Simulation summary

Compound	Space group	Case	Functional	Remark	Result
reaction Al(CH3)(Cp)* → Al(CH3)* + (Cp)* on Al-terminated Al3Ti(110)	-	-	harmonic transition-state theory on optB88-vdW//rev-vdW-DF2	the same calculation in rev-vdW-DF2 missed its lab check on barriers	log10 of the forward rate constant in s⁻¹ (200 °C) 10.5; log10 of the forward rate constant in s⁻¹ (300 °C) 10.9; log10 of the forward rate constant in s⁻¹ (400 °C) 11.2; log10 of the backward rate constant in s⁻¹ (300 °C, per site at unit coverages) 8.9
polar orthorhombic (Pca21) ZrO2 with Ge on 6.25% of the cation sites	-	(001) film at 0% biaxial strain, one quasi-random Zr30Ge2O64 cell	r2SCAN+rVV10	-	effective coordination number of Ge 5.5; mean bond length of Ge 1.917 Å; effective coordination number of Zr 6.5; mean bond length of Zr 2.135 Å; effective coordination number of O 3.2; mean bond length of O 2.115 Å
SiH(CH3)2(ads) → Si(CH3)2(ads) + H(ads) on the W(110) surface	-	-	harmonic transition-state theory on rev-vdW-DF2	this method missed its lab check on barriers	log10 of the forward rate constant in s⁻¹ (200 °C) 12.1; log10 of the forward rate constant in s⁻¹ (300 °C) 12.4; log10 of the forward rate constant in s⁻¹ (400 °C) 12.5; log10 of the backward rate constant in s⁻¹ (300 °C, per site at unit coverages) 10.3
Ru/TiN/Ru junction in which hcp Ru(0001) electrodes sandwich 11 atomic planes of rock-salt TiN(111) with N termination	-	listed from the bottom up, matched at 9:7:9 surface cells, strained by up to 1.6%, each crystal's close-packed rows turned from the last one's by 19° then 19°	RPBE	the same calculation in r2SCAN missed its lab check; an idealized interface	work of adhesion (between the TiN and the upper Ru) 1.82 J/m²
pristine Mo(110)	-	pyridine adsorbed, 1.12 nm² cell	r2SCAN+rVV10	-	shortest distance from the molecule's N to the surface's Mo 2.08 Å; shortest distance from the molecule's C to the surface's Mo 2.20 Å; elongation of the molecule's most stretched C-N bond on adsorption 6 %; net Bader charge of the adsorbed molecule -1.15 e
an adlayer of SiF on Ir(211)	-	1.09 nm² cell	rev-vdW-DF2	-	work function (5.5 per nm²) 6.22 eV; mean Bader charge per adsorbate (5.5 per nm²) 0.90 e; work function (7.3 per nm²) 6.14 eV; mean Bader charge per adsorbate (7.3 per nm²) 0.94 e; work function (9.1 per nm²) 6.30 eV; mean Bader charge per adsorbate (9.1 per nm²) 0.94 e
anatase TiO2	-	substitutional tin impurity at the titanium site, charge +1, spin 1/2, about C2v symmetry, nucleus: O with 2 Ti at 2.13 Å and 1 Sn at 2.19 Å, with the most spin	HSE06 hybrid DFT	-	net p spin on the atom (in its PAW sphere) 0.701 electrons
layer of F adatoms on the (0001) surface of Ru	-	1.02 nm² cell	rev-vdW-DF2	a forced packing, past saturation	work function (23.6 per nm²) 8.67 eV; mean Bader charge per adsorbate (23.6 per nm²) -0.45 e
hydroxylated β-Ga2O3(010) (5.8 terminal + 5.8 bridging OH per nm²) with adsorbed WF6	-	coverage 0.73 per nm², intact	r2SCAN+rVV10	not checked against measurements; at best metastable, as a reacted form is lower in r2SCAN+rVV10; a bond of the surface opens	adsorption energy (negative if bound) -1.31 eV
aqueous [PtCl2(OH)4]²⁻ ion	-	octahedral, singlet	B3LYP-D4/C-PCM with no outer waters	-	O-H bond length of the most positive H 0.971 Å; zero-point energy 144.5 kJ/mol; coordination number of Pt 6
diamond cubic Si	#227	substitutional scandium, net spin 0 μB at charge +1 and 1 μB at charge 0, in a metastable form at charge +1	r2SCAN meta-GGA	one charge would lose its carrier to a band; such barriers missed their lab check, and real ones can be far lower	classical capture barrier from the configuration-coordinate curves (hole capture at charge 0) 0.11 eV; Marcus capture barrier (hole capture at charge 0) 0.11 eV
CH3O-covered Ni/Si-terminated NiSi(010) (b < a < c setting)	-	1.16 nm² cell	RPBE//rev-vdW-DF2	not checked against measurements	mean formation energy per adsorbate (0.9 per nm², against CH4(g), H2O(g) and H2(g)) 0.45 eV; mean formation energy per adsorbate (1.7 per nm², against CH4(g), H2O(g) and H2(g)) 0.49 eV; mean formation energy per adsorbate (3.5 per nm², against CH4(g), H2O(g) and H2(g)) 0.57 eV; mean formation energy per adsorbate (5.2 per nm², against CH4(g), H2O(g) and H2(g)) 0.57 eV; mean formation energy per adsorbate (6.9 per nm², against CH4(g), H2O(g) and H2(g)) 0.64 eV
SiO2 on (001) silicon (model 4)	-	Si dangling bond (backed by three Si, a model of the Pb1 centre) (charge -1; 0.5 Å into the Si from the interface; nearest its centre are Si at 0.0 Å, Si at 2.4 Å and Si at 2.4 Å) in a stack	PBEsol on HSE06 geometries	atoms' shifts narrowly missed their lab check; one small model of the interface	initial-state O 1s binding-energy shift caused by the defect (mean over 2 atoms 4.0 Å from the defect's centre) -0.30 eV; initial-state Si 2p binding-energy shift caused by the defect (one atom 4.1 Å from the defect's centre) -0.26 eV
monoclinic HfO2	#14	substitutional nitrogen impurity at the oxygen site complexed with a substitutional nitrogen impurity at the oxygen site, charge +1, spin 1/2, on the O site with 3 Hf at a mean 2.08 Å and the O site with 3 Hf at a mean 2.08 Å, about C1 symmetry, nucleus: N with 1 N at 1.36 Å and 3 Hf at 2.19 to 2.20 Å, part of the defect, 1.36 Å from the atom with the most spin	HSE06 hybrid DFT	the sign means little, as η is near 1	quadrupole coupling eQVzz/h of ¹⁴N 3.65 MHz; field-gradient asymmetry η 0.90
single bromine atom on a perfect, unsupported monolayer of hexagonal BN	-	where it lands	HSE06-D3(BJ) on r2SCAN+rVV10 geometries	-	net spin moment 1 μB; calculated gap between the filled and empty levels at Γ (in a periodic sheet of 72 atoms) 1.68 eV
In2O3 in the amorphous phase	-	O atom (bonded to 4 In at 2.08 to 2.59 Å), defect-free, quenched sample 3	r2SCAN with semicore states	such values missed their lab check; a learned potential made the glass	quadrupole coupling C_Q of ¹⁷O -3.19 MHz
a-In-Ga-O (cation ratio In:Ga = 1:1)	-	O atom (bonded to 3 In and 1 Ga; to 2 In and 1 Ga without the defect; 3.51 Å from the defect) at interstitial H (charge +1; as a hydroxyl; nearest metals Ga at 2.4 Å, In at 2.7 Å, Ga at 2.8 Å, In at 2.9 Å and In at 3.1 Å)	r2SCAN meta-GGA	not checked against measurements; a learned potential made the glass; includes a lasting rearrangement of the glass; without the cell's charged background, about 0.2 eV higher per unit of positive charge; with the core hole its sign may differ	initial-state O 1s binding-energy shift (relative to its element's mean in the defect-free film) 0.21 eV; initial-state O 1s binding-energy shift (relative to the same atom without the defect) 0.50 eV
gas-phase dissociative ionization e⁻ + SeMe(CF3) → Se(CF3) + CH3⁺ + 2 e⁻	-	-	r2SCAN-D4//ωB97X-D3(BJ)	not checked against measurements	thermochemical threshold energy at 0 K 12.80 eV
clean TiN (100) facet	-	reaction [C5H7O2]* + Ru(chd)(CO)3 → [C5H7O2]Ru(chd)(CO)2* + CO (Ru(chd)(CO)3 = tricarbonyl(1,3-cyclohexadiene)ruthenium) at a full inhibitor layer of acetylacetone (enol) (bound by Hacac → C5H7O2* + ½ H2; 3.4 per nm²), 1.78 nm² cell	r2SCAN+rVV10	not checked against measurements; a structure isn't fully relaxed; from a constrained structure, not a true saddle; its electronic state is in doubt	activation barrier (from the adsorbed state) 5.63 eV
Pt	#225	freestanding [111]-oriented nanowire, 0.93 nm in diameter,, 31 atoms per repeat, 300 K, current along the wire	RPBE on rescaled PBEsol geometries	not checked against measurements; very sensitive to the Fermi level	ballistic conductance (Fermi level shifted by -0.2 eV) 2.36 G₀; ballistic conductance (Fermi level shifted by -0.1 eV) 4.00 G₀; ballistic conductance (Fermi level shifted by +0.1 eV) 8.54 G₀; ballistic conductance (Fermi level shifted by +0.2 eV) 7.00 G₀
amorphous InGaZnO4 (cooled at 270 K/ps)	-	O atom (bonded to 1 In, 2 Ga and 1 Zn at 1.94 to 2.26 Å), defect-free, quenched sample 4	r2SCAN meta-GGA	such values missed their lab check; a learned potential made the glass	quadrupole coupling C_Q of ¹⁷O -2.07 MHz; field-gradient asymmetry η 0.18
low quartz (SiO2)	-	substitutional boron impurity at the silicon site, charge 0, spin 1/2, about C1 symmetry	HSE06 hybrid DFT	-	net spin on all the B atoms 0.00 electrons; net spin on all the O atoms 1.00 electrons; net spin on all the Si atoms 0.00 electrons
gas-phase dissociation AlEtCl2 → AlEtCl + Cl	-	-	PBE0-D3(BJ)//ωB97X-D3(BJ)	not checked against measurements	bond dissociation energy at 0 K 4.96 eV
polar orthorhombic (Pca21) Hf0.5Zr0.5O2 with Ce on 12.5% of the cation sites	-	(001) film at 0% biaxial strain, one quasi-random Hf14Zr14Ce4O64 cell, single domain, axis 1 the long one and 3 along the polarization as counted from fluorite	r2SCAN+rVV10	not checked against measurements	piezoelectric constant e33 -1.64 C/m²; piezoelectric constant e31 -1.47 C/m²; piezoelectric constant e32 -1.56 C/m²; piezoelectric constant e15 -0.17 C/m²; piezoelectric constant e24 0.68 C/m²